Simulation summary

With RPBE on r2SCAN geometries, we obtain for an Mo atom occupying an W site in amorphous W2N (mean over sites) (remark: not checked against measurements; a learned potential made the glass) an E_sub (vs. bulk Mo and bulk W) of -0.15 eV. With r2SCAN-D4//PBE0-D3(BJ), we obtain for the gas-phase reaction YCp3(C2H4) → YCp3 + C2H4 (remark: not checked against measurements) a bond dissociation enthalpy (BDE) at 298 K of 19.4 kJ/mol. With ωB97M-V/SMD//B3LYP-D4, we obtain for the aqueous cleavage of the Si-H bond of Si(OH)-H on an edge of a ten-atom cage cut from silicon and capped with H, as on a (100) face (a cluster model of silicon) by water (3 further explicit waters, in pure water, associative path) (remark: this method missed its lab check; in ωB97M-V/SMD it lies below a neighboring minimum, so is no barrier from that side) a ΔG_TS1 vs. isolated reactants (Si–O bond making plus 2 H transfers, T = 25 °C) of 85.2 kJ/mol. Calculations on a surface Mo atom (bonded to 10 Mo, and to S of the adsorbate; level with the adsorbate-free surface's top heavy atom; one of 3 alike) beside reacted COS (split into CO (on Mo) and S (on Mo)) on pristine molybdenum (110) substrate (coverage 0.89 per nm²) with PBEsol ΔSCF on r2SCAN+rVV10 geometries (remark: its lab check passed, but had no case like this; other products may be lower) yield a Mo 3d5/2 core-electron binding energy (CEBE) from EF on a scale anchored to one measured line of 227.79 eV and a Mo 3d5/2 relative binding energy (substrate line set to zero) of -0.11 eV. Calculations on a vacancy–niobium defect pair (V_O–Nb_Hf) in monoclinic HfO2 (on the O site with 3 Hf neighbours at a mean 2.08 Å, net spin 1 μB at charge +2 and 0 μB at charge +1) with HISS (remark: a lower electronic state was found; such barriers missed their lab check, and real ones can be far lower) yield a Marcus electron-capture barrier, q = +2 of 0.28 eV. With ωB97M-V//ωB97X-D3(BJ), we obtain for the gas-phase dissociative ionization e⁻ + Cu(OtBu) → Cu + OtBu⁺ (rearranged) + 2 e⁻ (remark: not checked against measurements) an Eth (thermochemical, 0 K) of 8.47 eV. With PBEsol ΔSCF on r2SCAN+rVV10 geometries, we obtain for an N atom (bonded to H and 2 C, and to Ru of the surface) of intact adsorbed HNMe2 on bare RuAl(110) surface (coverage 1.00 per nm²) (remark: not checked against measurements) a core-level N 1s binding-energy shift (relative to N bonded to H and 2 C in gaseous HNMe2, after adding the adsorbate-free surface's work function) of -0.03 eV. Calculations on a fluorine–fluorine defect pair (F_i–F_O) in InGaZnO4 [#10] (Ga and Zn ordered in rows, charge +2, spin 1, on the O site with 2 Ga and 2 Zn at a mean 1.99 Å, about C1 symmetry, nucleus: Ga with 5 O at 1.87 to 2.07 Å, 1.94 Å from the atom with the most spin) with r2SCAN on HSE06 geometries (remark: the defect's images may have set the spin's place; the isotropic part lacks core polarization; in a test radical the isotropic part was over 25% off the all-electron value) yield an isotropic hf interaction constant a of ⁶⁹Ga of -33.5 MHz and a dipolar hyperfine coupling T(⁶⁹Ga) (A∥ = A_iso + 2T) of 0.41 MHz. With PBE0-D3(BJ) on r2SCAN+rVV10 geometries, we obtain for one H2O molecule in AlN in the amorphous state (at one cell's lowest site, centred 2.48 Å from the nearest atom of the undisturbed glass, closest contact H to N 1.62 Å) (remark: not checked against measurements; a learned potential made the glass; bonds of the glass change; for the intact gas, which may also react with the glass) a ΔE_sol (free gas → dissolved state, negative if exothermic) of -0.33 eV. With r²SCAN, we obtain for Co on Al's site in zinc-blende AlAs [F-43m] (charge -1, 3 unpaired electrons) a Co self-force constant (same in all directions) of 8.9 eV/Å². With GGA-PBEsol, we obtain for ZrO2 in the antipolar Pbca structure, dual-substituted on the cation sublattice with 3.12% In and 3.12% Nb (stress-free, one quasi-random Zr30InNbO64 cell) (remark: not checked against measurements) a computed band gap (counting any defect levels) of 3.20 eV. With transition-state theory on r2SCAN+rVV10 with RPBE's prefactor, we obtain for a single Mo adatom on Co(0001) with Cu in a quarter of its top layer (remark: not checked against measurements; functionals disagree on its spin; the added element's arrangement is assumed) a hopping rate per path in the easiest direction at 25 °C of 3800 s⁻¹, a hopping rate per path in the easiest direction at 100 °C of 270000 s⁻¹, a hopping rate per path in the easiest direction at 250 °C of 3.5e+07 s⁻¹ and a hopping rate per path in the easiest direction at 400 °C of 5.1e+08 s⁻¹. Calculations on an isolated neutral Mg–Sb atom pair (lowest electronic state found, classical scattering by the repulsive part of the potential, by centre-of-mass energy) with scalar-relativistic PBE0 (remark: not checked against measurements) yield a cross section for momentum transfer at an energy of 100 eV of 3.80 Å², a cross section for momentum transfer at an energy of 300 eV of 2.28 Å² and a cross section for momentum transfer at an energy of 1000 eV of 1.14 Å². With CCSD(T)//ωB97X-D3(BJ), we obtain for the gas-phase dissociative ionization e⁻ + BrF4 → BrF3⁺ + F + 2 e⁻ (remark: not checked against measurements) an Eth (thermochemical, 0 K) of 13.06 eV. With PBE0-D3(BJ), we obtain for gaseous MgCpI a total dipole moment of 2.89 D, a HOMO energy, E_HOMO of -7.13 eV, a computed HOMO–LUMO gap of 6.22 eV, an E_ZPVE of 222.7 kJ/mol, a standard absolute molar entropy, 298 K of 351 J/(mol K) and a harmonic frequency of the strongest IR band of 810 cm-1. With RPBE, we obtain for a single Rh adatom at an A-type step on Rh(111) with 50% Sb in the edge row, at every other site (remark: the same calculation in r2SCAN+rVV10 missed its lab check on metal adatoms; the adatom is metastable, as it's lower once it enters or rearranges the surface; the added element's arrangement is assumed) an adsorption energy at the step foot, relative to the free atom (negative = bound) of -4.496 eV.